Ca2Al3Ga5 (P2) | DFT-HSE06 (remark: doubtful: it includes the strain energy of another functional's geometry) | relative energy vs. C222 ordering: 45.94 meV atom⁻¹